Computed values

When YZr2Co2 (I4/mmm) is calculated with r²SCAN, the λ_dip (reflectance) is 650 nm and the reflectivity at the dip is 51 %. We ran r²SCAN on MnAl2 (Cmmm) and found that its shear modulus is 75.9 GPa, its Young's modulus (Y) is 180 GPa, its transverse contraction ratio is 0.18, its volumetric mass density is 4.21 g/cm^3, its bulk modulus is 93.9 GPa and its A^U is 0.11. When Cs3Na2I3Br2 (I4/mmm) is calculated with r2SCAN+rVV10, the electron density-of-states effective mass is 0.35 m_e, the effective density of states at the conduction band edge at 300 K is 5.2e+18 cm^-3, the E_CB2 − E_CB1 is 0.50 eV, the hole effective mass is 2.5 m_e, the m*_DOS,h is 5.1 m_e and the effective density of states in the valence band at 300 K is 2.9e+20 cm^-3. We ran r²SCAN on Zn2In2Sn (P2/m) and found that its size of the In NMR quadrupolar coupling CQ is 19.6 MHz, its position of the highest-frequency peak in the indium NQR spectrum is 3.25 MHz, its electric field gradient Vzz at Sn is -15.5 ×10²¹ V/m² and its EFG asymmetry parameter η at the Sn site is 0.38.